Calculated properties

Formula  Space group  System  Theory  Remark  Result
amorphous InGaZnO4 (cooled at 3 K/ps)  -  Zn atom (bonded to 4 O; 3.45 Å from the defect) at an O vacancy with one H 2.1 Å away (charge -1; as H on metal; the missing O was bonded to 2 In, 1 Ga and 1 Zn; the metals nearest to the vacant site are In at 1.3 Å, In at 2.1 Å, Ga at 2.3 Å, Zn at 2.7 Å and Ga at 3.4 Å)  HSE06 on r2SCAN geometries  such values missed their lab check; a learned potential made the glass; metals trap two of the electrons, and in HSE06 such forms are almost never as stable as charge +1  C_Q (e²qQ/h) of ⁶⁷Zn 26.3 MHz
bond scission step SiH2I2* → SiH2I* + I* on the Co/Si-terminated (100) facet of CoSi decorated with Co adatoms at 20.5 nm⁻²  -  1.17 nm² cell  RPBE//rev-vdW-DF2  not checked against measurements; an adsorbed state may be short-lived; it may split as it lands  surface reaction energy ΔE, each adsorbate in its own cell -2.37 eV
a-In-Zn-O (cation ratio In:Zn = 1:2)  -  O atom (neighbours In at 2.19 Å (which has 6 O), In at 2.19 Å (6 O), In at 2.26 Å (6 O), In at 2.39 Å (6 O); 2.49 Å from the defect) at interstitial H (charge -1; as H on metal; nearest metals Zn at 1.6 Å, In at 1.9 Å, Zn at 2.1 Å, Zn at 2.6 Å and Zn at 3.2 Å)  r2SCAN ΔSCF  not checked against measurements; a learned potential made the glass; usually not the lowest form at this charge; without the cell's charged background, about 0.2 eV higher per unit of positive charge  XPS chemical shift ΔE_b of the O 1s level relative to its mean in the defect-free film -0.85 eV
a bilayer of GaSe-type Ga2SSe (Se-Ga-Ga-S from the bottom) on ZrS2 in AbC BaaB stacking  -  sites lettered from the bottom, anions in capitals, strained to a common lattice  optB86b-vdW  not checked against measurements; sensitive to the choice of valence shells  energy relative to AbC AccA stacking 16.59 meV per unit cell; interlayer gap Δz between the interfacial atomic planes 3.157 angstrom
gaseous GeH2Me2  -  name: dimethylgermane  G0W0@ωB97X-D3(BJ)//ωB97X-D3(BJ)  -  binding energy of occupied level 1, counted from the highest, with levels of like energy grouped 11.0 eV; binding energy of occupied level 2, counted from the highest, with levels of like energy grouped 11.3 eV; binding energy of occupied level 3, counted from the highest, with levels of like energy grouped 11.7 eV; binding energy of occupied level 4, counted from the highest, with levels of like energy grouped 14.1 eV; binding energy of occupied level 5, counted from the highest, with levels of like energy grouped 14.6 eV; binding energy of occupied level 6, counted from the highest, with levels of like energy grouped 17.4 eV
tetragonal rutile stannic oxide  -  Ca(Sn), charge -1, spin 1/2, about Cs symmetry, nucleus: Sn with 6 O at 1.99 to 2.12 Å, 2.12 Å from the atom with the most spin  r2SCAN on HSE06 geometries  -  site spin magnetisation (Voronoi-cell integration) -0.007 electrons
additional iridium atom in the amorphous CaMgSi2O6 matrix  -  charge -1, mean over cells' lowest sites  DFT-r2SCAN  a learned potential made the glass  Bader effective charge of Ir, positive for electron loss -0.81 e; total magnetization 0.0 Bohr magnetons
initially bare anatase TiO2(001), after replacing 1.6 O per nm² by S  -  1.28 nm² cell  RPBE//r2SCAN+rVV10  the starting surface has a lower form  surface-modification-induced change in vacuum level relative to the electrostatic potential at the slab center 0.67 eV
Zn-precovered Rh(111) (15.9 Zn per nm²) with adsorbed RhCl(PF3)2  -  1.57 nm² cell  r2SCAN+rVV10//rev-vdW-DF2  the same calculation in rev-vdW-DF2 missed its lab check on clean surfaces; it may split as it lands; the slab's lower magnetic state isn't used  E_ads (negative if bound) -2.92 eV; change in adsorption energy relative to the clean surface (positive = weaker binding) 0.94 eV
bare Ir(111) slab  -  surface Ir atom (bonded to 9 Ir, and to Nb of the adsorbate; level with the adsorbate-free surface's top heavy atom) beside intact adsorbed NbCl5, coverage 0.98 per nm²  RPBE ΔSCF on r2SCAN+rVV10 geometries  its lab check passed, but had no case like this  BE(Ir 4f7/2) relative to the Fermi edge with single-line experimental calibration 60.52 eV; Ir 4f7/2 core-level shift with respect to the substrate line -0.29 eV
zinc blende gallium(III) arsenide  -  diffusion of the Hf(Ga)-Vac(Ga) complex, path: the lowest for long-range travel, charge -2  DFT-r2SCAN  a rival form or path lies close; this method missed its lab check  migration volume (positive if pressure raises the barrier) 1.9 Å3; dE_m/dε for in-plane biaxial strain, (001) plane (ε > 0 in tension, min. over orientations) -53 meV/%; rate of change of the diffusion barrier with equibiaxial tensile strain in the (001) plane, highest value over orientations 41 meV/%; minimum strain derivative of the migration barrier over orientations, uniaxial stress along [110] (tensile strain positive) -37 meV/%; maximum strain derivative of the migration barrier over orientations, uniaxial stress along [110] (tensile strain positive) 43 meV/%
CuBe  Pm-3m  cleavage on the (110) plane, cut between atomic planes 1.89 Å apart, with Cu and Be outermost on both sides  DFT-r2SCAN  -  unrelaxed separation energy at an opening displacement of 0.15 Å 0.123 J m⁻²; unrelaxed separation energy at an opening displacement of 0.3 Å 0.424 J m⁻²; unrelaxed separation energy at an opening displacement of 0.45 Å 0.816 J m⁻²; unrelaxed separation energy at an opening displacement of 0.6 Å 1.239 J m⁻²; unrelaxed separation energy at an opening displacement of 0.8 Å 1.788 J m⁻²; unrelaxed separation energy at an opening displacement of 1.05 Å 2.392 J m⁻²
gaseous CrCp(OH)⁻  -  sextet, anion of: (cyclopentadienyl)(hydroxo)chromium  ωB97X-D3(BJ)  -  shortest Cr–C bond length (central atom to ligand) 2.416 angstrom; max. central atom-ligand distance d(Cr-C) 2.740 angstrom; distance between Cr and O 1.947 angstrom; angle subtended at Cr by the cyclopentadienyl ring centre and the O atom 141 deg
aluminum nitride  P6_3mc  Be_Al at a c-type screw threading dislocation, Burgers vector [0001], line along [0001], lowest core structure found, one defect per 10.0 Å of line  DFT-r2SCAN  this method missed its lab check in Si  binding energy to the dislocation (positive = attractive) at a Fermi level 1.18 eV above the VBM 4.04 eV; binding energy to the dislocation (positive = attractive) at a Fermi level 3.33 eV above the VBM 2.18 eV
an O vacancy holding one H in amorphous In-Ga-Sn oxide (In:Ga:Sn = 4:1:1)  -  -  DD-PBE0  a learned potential made the glass; not checked against measurements; in r2SCAN it would probably ionise first at some sites  σ over sites of the lowest single-hop barrier for metal-bonded H to hydroxyl, charge +1 0.26 eV; σ(E_a,min) over sites for a single metal-to-metal H hop, q = +1 0.50 eV
surface-hydroxylated m-ZrO2(-111) (4.5 OH_br/nm²)  -  surface O atom (bonded to H and Zr, and to Zr of the adsorbate; 0.3 Å above the adsorbate-free surface's top heavy atom) beside intact adsorbed Zr(NEtMe)4, coverage 0.75 per nm²  PBEsol ΔSCF on r2SCAN+rVV10 geometries  its lab check passed, but had no case like this; a bond of the surface opens  O 1s BE (vs. E_vac of the adsorbate-free surface, one-point calibration to experiment) 536.32 eV; O 1s core-level shift with respect to the substrate line 1.49 eV